Simulation summary

Calculations on the intermetallic MgPt3Ga3(10-11) surface (#148) (11.0 Å film) with r2SCAN+SOC yield a WF of 4.6 eV.
Calculations on the InTi4GeC2(11-20) surface (#187) (4.6 Å film) with N12 yield a WF of 3.3 eV.
With optB88-vdW, we obtain for a (100)-oriented surface of YMnPdSi2 (yttrium manganese palladium silicide) (#119) (6.0 Å film) a WF of 4.1 eV.
With r²SCAN, we obtain for the intermetallic MgPd3Cu2(10-10) surface (#164) (11.1 Å film) (remark: doubtful: the k-mesh, or the interpolation on it, may be too coarse) a WF of 4.5 eV.
Calculations on the intermetallic AgCuNiSn(010) surface (#11) (6.5 Å film) with HSE yield a WF of 4.5 eV.
Calculations on the (010) surface of URuB4 (Cmmm) (14.0 Å film) with r2SCAN+SOC yield a WF of 3.2 eV.
Calculations on the (10-10) surface of NbCo2 (P63/mmc) (8.2 Å film) with r²SCAN (remark: doubtful) yield a WF of 4.1 eV.
With r²SCAN, we obtain for a (100)-oriented surface of Hf2Te (hafnium telluride) (#12) (22.6 Å film) a WF of 4.0 eV.
Calculations on the intermetallic Mo3IrPt2(100) surface (#10) (9.7 Å film) with r²SCAN yield a WF of 5.1 eV.
Calculations on a neutral Se-site vacancy (next to 2 Hf and 1 Zr) in a sheet of Hf2ZrSe6 (hafnium zirconium selenide) (27-atom cell) with LAK yield a WF of 4.7 eV.
With HSE, we obtain for the intermetallic YGa6(101) surface (#125) (4.6 Å film) a WF of 4.4 eV.
Calculations on a (100)-oriented slab of intermetallic HfVGa (about 9 Å thick (on the ordered crystal's own axes), with In for the outermost Ga) with optB86b-vdW yield a WF of 4.2 eV.
Calculations on a (101)-oriented slab of intermetallic Ta5W4Zn (about 13 Å thick ({510} on the underlying cubic axes)) with r²SCAN yield a WF of 3.9 eV.
Calculations on the intermetallic YRhAu2(100) surface (#139) (4.0 Å film) with HSE yield a WF of 3.7 eV.
With r2SCAN+SOC, we obtain for the intermetallic NbRuRhAl(110) surface (#99) (8.5 Å film) a WF of 4.4 eV.
Calculations on the intermetallic Ni2In3(11-20) surface (#164) (8.7 Å film) with HSE yield a WF of 4.4 eV.
Calculations on the (010) surface of WMoSiGe3 (Cm) (9.8 Å film) with HSE yield a WF of 4.9 eV.
With r²SCAN, we obtain for a (100)-oriented slab of TaV5C4 (tantalum vanadium carbide) (about 12 Å thick (on the ordered crystal's own axes), with W for the outermost V) a WF of 4.4 eV.
With HSE, we obtain for the (100) surface of Mg5In (Amm2) (8.1 Å film) a WF of 3.5 eV.
With DFT-LDA, we obtain for the CrB-type MnB(001) surface (17.6 Å film) a WF of 4.4 eV.
With HSE, we obtain for a (001)-oriented surface of LaPd4Ge2 (lanthanum palladium germanide) (#136) (7.9 Å film) a WF of 3.9 eV.
Calculations on the intermetallic ZrAgAl(11-20) surface (#194) (6.8 Å film) with MS0 yield a WF of 4.4 eV.
Calculations on a (100)-oriented surface of YTaGe (yttrium tantalum germanide) (#129) (10.0 Å film) with r²SCAN yield a WF of 3.8 eV.
With LAK, we obtain for a Ge-on-Sb substitution (site 3 of 3) in a sheet of ScSb3Se4Te2 (1 in 6) (remark: doubtful) a WF of 5.9 eV.
Calculations on a (11-20)-oriented surface of BaAgSi (barium silver silicide) (#194) (6.6 Å film) with r²SCAN yield a WF of 2.9 eV.
With r²SCAN, we obtain for the intermetallic Mn3FeNi2(110) surface (#123) (8.1 Å film) (remark: doubtful) a WF of 4.5 eV.
Calculations on the intermetallic MgSc3In2(10-10) surface (#164) (12.9 Å film) with DFT-LDA yield a WF of 3.7 eV.
With GGA-PBEsol, we obtain for the CuDyOSe(101) surface (#129) (3.5 Å film) (remark: not the ground state) a WF of 4.1 eV.
Calculations on a (11-20)-oriented surface of PtB (platinum boride) (#164) (6.1 Å film) with HSE yield a WF of 5.0 eV.
Calculations on a two-dimensional (2D) nanosheet of Mo6Ta6S11NSe12 with HSE (remark: doubtful) yield a WF of 6.0 eV.
With r²SCAN, we obtain for the intermetallic CaSn2Bi2(10-11) surface (#166) (3.9 Å film) a WF of 4.4 eV.
With r²SCAN, we obtain for the ZrHfSbAs(11-20) surface (#187) (9.7 Å film) a WF of 4.0 eV.